crystal & case & theory & remark & core-level Ir 4f7/2 binding energy (from the Fermi level, calibrated to one measured line) [eV] & core-level Ir 4f7/2 binding-energy shift (relative to the substrate's own line) [eV] \\
\hline
bare (111)-oriented iridium surface & surface Ir atom (bonded to 9 Ir, and to 2 C of the adsorbate; 0.3 Å above the adsorbate-free surface's top heavy atom; one of 2 alike) beside the adsorbed product of the step C5H5* → C5H4* + H* (earlier: Cp is adsorbed alone), coverage 0.98 per nm² & PBEsol ΔSCF on r2SCAN+rVV10 geometries & its lab check passed, but had no case like this; the product may have lower forms & 60.45 & -0.36 \\